Computed values

gaseous InCl(NEt2), name: chloro(diethylamido)indium by G0W0@ωB97X-D3(BJ)//ωB97X-D3(BJ) (remark: not checked against measurements) -> binding energy of occupied level 25 (counted from the highest, with levels of like energy grouped) 23.7 eV, binding energy of occupied level 26 (counted from the highest, with levels of like energy grouped) 24.0 eV, binding energy of occupied level 27 (counted from the highest, with levels of like energy grouped) 24.0 eV, binding energy of occupied level 28 (counted from the highest, with levels of like energy grouped) 25.0 eV, binding energy of occupied level 29 (counted from the highest, with levels of like energy grouped) 28.0 eV, binding energy of occupied level 30 (counted from the highest, with levels of like energy grouped) 28.8 eV
gaseous Co(tBu-dad), name: (1,4-di-tert-butyl-1,4-diazabutadiene)cobalt by G0W0@ωB97X-D3(BJ)//ωB97X-D3(BJ) (remark: not checked against measurements; a ground state's spin is unsure) -> binding energy of occupied level 25 (counted from the highest, with levels of like energy grouped) 13.8 eV, binding energy of occupied level 26 (counted from the highest, with levels of like energy grouped) 14.2 eV, binding energy of occupied level 27 (counted from the highest, with levels of like energy grouped) 14.7 eV, binding energy of occupied level 28 (counted from the highest, with levels of like energy grouped) 15.1 eV, binding energy of occupied level 29 (counted from the highest, with levels of like energy grouped) 15.5 eV, binding energy of occupied level 30 (counted from the highest, with levels of like energy grouped) 16.4 eV
gaseous Hf(EtCp)(NMe2)3, name: tris(dimethylamido)(ethylcyclopentadienyl)hafnium by G0W0@ωB97X-D3(BJ)//ωB97X-D3(BJ) (remark: not checked against measurements) -> binding energy of occupied level 25 (counted from the highest, with levels of like energy grouped) 26.6 eV, binding energy of occupied level 26 (counted from the highest, with levels of like energy grouped) 26.9 eV, binding energy of occupied level 27 (counted from the highest, with levels of like energy grouped) 39.1 eV
gaseous Rh(dmae)2, name: bis(2-dimethylaminoethoxo)rhodium by G0W0@ωB97X-D3(BJ)//ωB97X-D3(BJ) (remark: not checked against measurements) -> binding energy of occupied level 25 (counted from the highest, with levels of like energy grouped) 16.6 eV, binding energy of occupied level 26 (counted from the highest, with levels of like energy grouped) 19.1 eV, binding energy of occupied level 27 (counted from the highest, with levels of like energy grouped) 20.8 eV, binding energy of occupied level 28 (counted from the highest, with levels of like energy grouped) 23.1 eV, binding energy of occupied level 29 (counted from the highest, with levels of like energy grouped) 23.4 eV, binding energy of occupied level 30 (counted from the highest, with levels of like energy grouped) 28.4 eV
gaseous Ru(CO)2(tBu-dad), name: dicarbonyl(1,4-di-tert-butyl-1,4-diazabutadiene)ruthenium by G0W0@ωB97X-D3(BJ)//ωB97X-D3(BJ) (remark: not checked against measurements; a ground state's spin is unsure) -> binding energy of occupied level 25 (counted from the highest, with levels of like energy grouped) 16.0 eV, binding energy of occupied level 26 (counted from the highest, with levels of like energy grouped) 16.8 eV, binding energy of occupied level 27 (counted from the highest, with levels of like energy grouped) 16.9 eV, binding energy of occupied level 28 (counted from the highest, with levels of like energy grouped) 18.3 eV, binding energy of occupied level 29 (counted from the highest, with levels of like energy grouped) 18.4 eV, binding energy of occupied level 30 (counted from the highest, with levels of like energy grouped) 18.6 eV
gaseous CoCl2(SMe2), name: dichloro(dimethyl sulfide)cobalt by G0W0@ωB97X-D3(BJ)//ωB97X-D3(BJ) (remark: not checked against measurements) -> binding energy of occupied level 25 (counted from the highest, with levels of like energy grouped) 15.9 eV, binding energy of occupied level 26 (counted from the highest, with levels of like energy grouped) 16.5 eV, binding energy of occupied level 27 (counted from the highest, with levels of like energy grouped) 16.6 eV, binding energy of occupied level 28 (counted from the highest, with levels of like energy grouped) 21.0 eV, binding energy of occupied level 29 (counted from the highest, with levels of like energy grouped) 23.7 eV, binding energy of occupied level 30 (counted from the highest, with levels of like energy grouped) 24.0 eV
gaseous Pd(hfac), name: (hexafluoroacetylacetonato)palladium by G0W0@ωB97X-D3(BJ)//ωB97X-D3(BJ) (remark: not checked against measurements) -> binding energy of occupied level 25 (counted from the highest, with levels of like energy grouped) 18.5 eV, binding energy of occupied level 26 (counted from the highest, with levels of like energy grouped) 20.4 eV, binding energy of occupied level 27 (counted from the highest, with levels of like energy grouped) 20.9 eV, binding energy of occupied level 28 (counted from the highest, with levels of like energy grouped) 22.0 eV, binding energy of occupied level 29 (counted from the highest, with levels of like energy grouped) 23.7 eV, binding energy of occupied level 30 (counted from the highest, with levels of like energy grouped) 24.6 eV